Calculated properties

r²SCAN+D3(BJ) gives AsSeBr in P21/m (remark: without LO-TO splitting) a maximum zone-center phonon frequency (no LO-TO splitting) of 261 cm-1.
LAK gives rhombohedral AgSr$_2$P in R$\bar{3}$m an atomic volume of 34.5 Å^3/atom.
r²SCANh gives MgCd2S3 in P-3m1 (-0.5% biaxial strain in the (0001) plane) a computed bandgap of 2.00 eV.
r²SCAN+rVV10 predicts that tetragonal Cr$_7$Ta in I4/mmm has a density of electronic states g(E) within roughly 0.2 eV on either side of the Fermi level of 0.559 states/eV per atom.
HISS+SOC predicts that Nb3CuAu2Zn6 in Cmmm (-3.6% uniaxial strain along [010], other dimensions held) (remark: doubtful) has an E$_{strain}$ of 12.79 meV/atom.
LDA gives monoclinic InB$_3$As$_2$SbP in Pm a density of electronic states g(E) within roughly 0.2 eV on either side of the Fermi level of 0.230 states/eV per atom.
r2SCAN gives BaAu2Al3 in P6/mmm an atomic volume of 21.2 Å^3/atom.
rVV10 predicts that MoTlOCl4 in C2 (-1.5% biaxial strain in the (100) plane) has a net spin moment of 0.14 μB/atom.
PBEsol predicts that tetragonal ordered Sr$_{0.5}$Ca$_{0.5}$CuSi in P4mm (on the lattice of SrCaIr2Si2) has an average nearest-neighbor distance of 2.628 Å and a Cu-site bond length averaged over the 4 nearest neighbours of 2.412 Å.
r2SCAN gives orthorhombic CoB in Cmcm (+2.25% shear strain between [010] and [100]) an average nearest-neighbor distance of 1.943 Å, a shortest B nearest-neighbour distance of 1.834 Å and a longest B bond length in the first coordination shell of 2.129 Å.
PET-MAD-S 1.6 (machine-learned potential) predicts that Ca2VAsO7 in Cm (+1% uniaxial strain along [100], other dimensions held) has an E$_{strain}$ of 0.682 meV/atom and a stress along the uniaxial loading direction (positive for tension) of 1.482 GPa.
PBEsol predicts that IrB2 in P63/mmc has a ρ$_0$ × λ (∥ c) of 5.324 10⁻¹⁶ Ω m².
vdW-DF-cx predicts that triclinic AuPSeS in P1 has a computed bandgap of 0.19 eV.
r2SCAN predicts that CdHgTe2 in R3m (remark: without LO-TO splitting) has a maximum zone-center phonon frequency (no LO-TO splitting) of 148 cm-1.
r2SCAN gives Be2SSe in P-4m2 (at 4.5 GPa) a min. optical phonon freq. at Γ (imag. as negative) of 191.0 cm-1.
HSE06 predicts that tetragonal InLa$_2$CaN in P4/mmm has an atomic volume of 26.1 Å^3/atom.